Simulation summary

Pb3HfZr2O9 in P3m1, +3% biaxial strain in the (0001) plane
functional: DFT (LDA)
electron effective mass: 0.37 mₑ